Computed values

Q: What does WC give for Cd4HgTe5 (Cm) (remark: doubtful: it includes the strain energy of another functional's geometry)?
A: The energy of formation is -0.3 eV/atom.

Q: What does rVV10 give for MgSc2Hf (R-3m) (remark: doubtful: it includes the strain energy of another functional's geometry)?
A: The energy of formation is 0.0 eV/atom.

Q: What does DFT-PBEsol give for orthorhombic Zr$_{6}$NbRh$_{5}$ (Immm)?
A: The energy of formation is -0.7 eV/atom.

Task: estimate the MACE-MPA-0 (machine-learned potential) result for Al2O3 (C2/c).
Answer: energy of formation -3.1 eV/atom
When Al2O3 (corundum, R-3c) is measured, the formation enthalpy is -1675 kJ/mol (298 K).

Q: What does SG4 give for tetragonal CuIn$_{4}$ (P4/nbm) (remark: doubtful: it includes the strain energy of another functional's geometry)?
A: The energy of formation is 0.0 eV/atom.

Task: estimate the DFT-r2SCAN result for trigonal La$_{3}$AlGa$_{4}$SnO$_{14}$ (P3).
Answer: energy of formation -2.8 eV/atom

Task: estimate the DFT-PBEsol result for LiCuAl2Se4 (I-42m).
Answer: energy of formation -0.8 eV/atom

Q: What does vdW-DF-C09 give for monoclinic IrRhPt$_{4}$Al$_{8}$ (P2/m) (remark: doubtful: it includes the strain energy of another functional's geometry)?
A: The energy of formation is -0.9 eV/atom.

Task: estimate the DFT-HSE06 result for orthorhombic Cr$_{3}$Pt$_{3}$Au$_{2}$ (Cmmm) (remark: not the ground state).
Answer: energy of formation -0.2 eV/atom

Task: estimate the PET-OMat-S (machine-learned potential) result for Zn4Rh6SrBa (P6/mmm, hexagonal).
Answer: energy of formation -0.3 eV/atom

Q: What does DFT-HSE06 give for tetragonal Sc$_{4}$CoRu$_{3}$C$_{8}$ (I$\bar{4}$2m)?
A: The energy of formation is -0.2 eV/atom.

Task: estimate the DFT (LDA) result for orthorhombic Ba$_{3}$Mg$_{6}$Cu$_{2}$AgIn$_{3}$ (Fmm2) (remark: doubtful: it includes the strain energy of another functional's geometry).
Answer: energy of formation -0.2 eV/atom

Q: What does DFT (LDA) give for triclinic Zn$_{2}$HgS$_{3}$ (P1) (remark: doubtful: it includes the strain energy of another functional's geometry)?
A: The energy of formation is -0.5 eV/atom.

Q: What does DFT-r2SCAN give for A15 Ta$_{3}$Pt?
A: The energy of formation is -0.5 eV/atom.

Task: estimate the MACE-MPA-0 (machine-learned potential) result for HfCo4Ge6 (I-42m).
Answer: energy of formation -0.3 eV/atom

Q: What does DFT-PBEsol give for monoclinic Pt$_{5}$S$_{4}$ (P2$_{1}$/c)?
A: The energy of formation is -0.4 eV/atom.

Q: What does MS-PBEl give for hexagonal SrHOBr (P6$_{3}$mc) (remark: doubtful: it includes the strain energy of another functional's geometry)?
A: The energy of formation is -2.0 eV/atom.

Q: What does HSE06+D3(BJ) give for a 2D slab of monoclinic SnTiNb$_{2}$S$_{8}$ (C2) (1 layer)?
A: The energy of formation is -0.9 eV/atom.

Task: estimate the r²SCAN+SOC result for rhombohedral In$_{4}$Ga$_{3}$As$_{4}$Sb$_{3}$ (R3m).
Answer: energy of formation -0.3 eV/atom

Q: What does r²SCAN+D4+SOC give for monoclinic InGa$_{3}$Se$_{3}$S (Pm) (remark: doubtful: it includes the strain energy of another functional's geometry)?
A: The energy of formation is -0.7 eV/atom.

Task: estimate the optB86b-vdW result for tetragonal Mg$_{3}$IrAu$_{2}$ (P4/mmm) (remark: doubtful: it includes the strain energy of another functional's geometry).
Answer: energy of formation -0.5 eV/atom

Q: What does rVV10 give for a 2D slab of monoclinic AgGeSeS$_{2}$ (C2/m) (1 layer)?
A: The energy of formation is -0.2 eV/atom.

Task: estimate the DFT-PBEsol result for triclinic Ca$_{5}$Ge$_{3}$O$_{11}$ (P$\bar{1}$).
Answer: energy of formation -2.6 eV/atom

Q: What does optB88-vdW give for monoclinic HfZrSn$_{2}$S$_{8}$ (C2/m) (remark: doubtful: it includes the strain energy of another functional's geometry)?
A: The energy of formation is -1.1 eV/atom.

Task: estimate the DFT (LDA) result for nordenskiöldine (CaB$_{2}$SnO$_{6}$).
Answer: energy of formation -2.7 eV/atom

Task: estimate the DFT-PBEsol result for trigonal MgBeZn$_{2}$Te$_{4}$ (P3m1).
Answer: energy of formation -0.4 eV/atom

Task: estimate the PET-OMAD-S (machine-learned potential) result for InGaAl8As8Sb2 (C2).
Answer: energy of formation -0.3 eV/atom

Task: estimate the SCAN result for MgCd3Se4 (P-43m).
Answer: energy of formation -0.9 eV/atom

Task: estimate the DFT (LDA) result for rhombohedral TaS$_{2}$H (R3m).
Answer: energy of formation -1.1 eV/atom

Task: estimate the DFT-HSE06 result for tetragonal TaWNb$_{2}$Si$_{4}$P$_{4}$ (I4mm) (remark: doubtful: it includes the strain energy of another functional's geometry).
Answer: energy of formation -0.6 eV/atom

Task: estimate the optPBE-vdW result for hexagonal Bi$_{2}$Si$_{3}$O$_{9}$ (P6$_{3}$/m).
Answer: energy of formation -2.4 eV/atom

Q: What does DFT-r2SCAN give for trigonal HfZrCN (P3m1)?
A: The energy of formation is -1.4 eV/atom.